rhombohedral Al1 Ga1 N1 Sb1 (space group R3m, no. 160), under 4 GPa by DFT-LDA (remark: doubtful) => avg. Fermi velocity v_F 9.499 10⁵ m/s
tetragonal Ca1 In2 Sn1 (space group P4/mmm, no. 123), using the CaSnPb2 cell parameters by DFT (PBEsol) (remark: doubtful) => avg. Fermi velocity v_F 6.869 10⁵ m/s
In2AuBi (space group F-43m), on the lattice of Li2AuBi by PBE+D3(BJ) (remark: doubtful) => avg. Fermi velocity v_F 8.268 10⁵ m/s
orthorhombic Hf1 Si2 Ti1 (space group Cmmm, no. 65) by optB86b-vdW (remark: doubtful) => avg. Fermi velocity v_F 3.794 10⁵ m/s
HfZrN2 (space group P-6m2), +2.4% biaxial strain in the (0001) plane by DFT-LDA (remark: doubtful) => avg. Fermi velocity v_F 4.545 10⁵ m/s
cubic Cu1 Sb2 Sn1 (space group Fm-3m, no. 225) by DFT (PBEsol) => avg. Fermi velocity v_F 9.320 10⁵ m/s
CsCl-type lithium auride, under +3% shear between [001] and [110] by PBE+D3(BJ) (remark: doubtful) => avg. Fermi velocity v_F 8.519 10⁵ m/s
PtAl2 (space group P-3m1) by DFT (PBEsol) (remark: doubtful) => avg. Fermi velocity v_F 7.276 10⁵ m/s
trigonal C1 Ge1 Sn1 Ti1 (space group P3m1, no. 156), using the GeSiCSn cell parameters by PBEsol+SOC => avg. Fermi velocity v_F 1.921 10⁵ m/s
CuNi (space group R-3m), on the lattice of PdNi by DFT-LDA => avg. Fermi velocity v_F 2.962 10⁵ m/s, highest spin magnetic moment among all atomic sites 0.085 Bohr magnetons
rhombohedral Al1 Au1 (space group R-3m, no. 166) by DFT (PBEsol) (remark: doubtful) => avg. Fermi velocity v_F 10.57 10⁵ m/s
ZrN (space group P63/mmc), -0.5% uniaxial strain along [0001] by r2SCAN meta-GGA (remark: doubtful) => avg. Fermi velocity v_F 4.691 10⁵ m/s
rhombohedral Cd1 Mn1 O2 (space group R-3m, no. 166), -2.4% biaxial strain parallel to (0001) by DFT (PBE) => avg. Fermi velocity v_F 2.341 10⁵ m/s, highest spin magnetic moment among all atomic sites 4.281 Bohr magnetons, strain-induced change in total energy 9.764 meV per atom, mean in-plane normal stress in the tension-positive convention -5.175 GPa
face-centered cubic metallic silver by AM05 => avg. Fermi velocity v_F 14.11 10⁵ m/s
cubic Ba1 Gd1 (space group Pm-3m, no. 221), -2% biaxial strain parallel to (001) by DFT (PBE) => avg. Fermi velocity v_F 1.889 10⁵ m/s, highest spin magnetic moment among all atomic sites 7.133 Bohr magnetons
hexagonal Bi1 Mg2 (space group P6/mmm, no. 191) by r2SCAN meta-GGA => avg. Fermi velocity v_F 9.731 10⁵ m/s
orthorhombic Ca1 Ga1 (space group Cmcm, no. 63), using the CaSi cell parameters by DFT (PBE) (remark: doubtful) => avg. Fermi velocity v_F 3.938 10⁵ m/s
EuTlSSe (space group R3m) by revPBE => avg. Fermi velocity v_F 1.723 10⁵ m/s, highest spin magnetic moment among all atomic sites 6.436 Bohr magnetons
hexagonal palladium monoantimonide (PdSb) (space group P63/mmc, no. 194), input structure: wurtzite (B4) by LDA (VWN) (remark: doubtful) => avg. Fermi velocity v_F 6.411 10⁵ m/s
trigonal Hf1 Mo1 N2 (space group P-3m1, no. 164), under uniaxial strain of +2.25% in the [1-100] direction, other dimensions fixed by DFT (PBEsol) (remark: doubtful) => avg. Fermi velocity v_F 3.522 10⁵ m/s
LaHg2 (space group P6/mmm) by LAK (remark: doubtful) => avg. Fermi velocity v_F 4.896 10⁵ m/s
trigonal Cl1 Sb1 V1 (space group P3m1, no. 156) by PBE+D3(BJ) (remark: not the ground state) => avg. Fermi velocity v_F 1.917 10⁵ m/s, highest spin magnetic moment among all atomic sites 0.965 Bohr magnetons
InAl2 (space group I4/mmm), at 4 GPa by DFT (PBEsol) => avg. Fermi velocity v_F 12.73 10⁵ m/s
orthorhombic Pb2 Pd1 Zn1 (space group Pmm2, no. 25) by DFT (PBE) (remark: doubtful) => avg. Fermi velocity v_F 8.280 10⁵ m/s